Calculated properties

Compound & Space group & Functional & Distance to the next valence band [eV] \\
\hline
Sr4GeI4 & #12 & r2SCAN+rVV10 & 0.60 \\
barium aluminum titanium oxide Ba3Al10TiO20 & #12 & r²SCAN & 0.00 \\
Na2TlHoBr6 & R3 & r2SCAN+rVV10 & 0.59 \\
CaMoO3(SeO3) & #2 & r²SCAN & 0.01 \\